Computed values

Cr$_2$SrB$_2$O$_7$ (C2, No. 5) was studied in PBE+U, where its total magnetic moment per atom equals 0.00 μB/atom. Within r²SCAN, NiFeKF$_5$ (Imma, No. 74) is found to have a total magnetic moment per atom of 0.36 μB/atom.